DFT results

## gas-phase reaction LaCl3(OMe2) → LaCl3 + Me2O
a collision-limit estimate on ωB97M(2)//PBE0-D3(BJ) results
remark: not checked against measurements
upper bound on log10(k∞/s⁻¹) at 200 °C: 4.7
upper bound on log10(k∞/s⁻¹) at 300 °C: 7.0
upper bound on log10(k∞/s⁻¹) at 400 °C: 8.6

## hexagonal AlCTi2 (P6_3/mmc), B bound to the C vacancy, B with 6 Ti neighbors, incl. vacancy formation, μ_B from α-B, μ_C from elemental C
r2SCAN+rVV10 on rescaled r2SCAN geometries results
remark: not checked against measurements
energy of solution ΔE_sol (ZPE not included): 1.58 eV

## N-on-Cl defect in suspended monolayer β-ZrNCl
rev-vdW-DF2 results
remark: not checked against measurements
formation energy when neutral (from N2 gas and Cl2 gas): 4.55 eV

## reaction Ru(CH3)Cp(CO)2* → Ru(CH2)Cp(CO)2* + H* on Ru(0001)
optB88-vdW//rev-vdW-DF2 results
remark: this method puts whole depositions too far uphill
surface reaction energy ΔE, each adsorbate in its own cell: -0.52 eV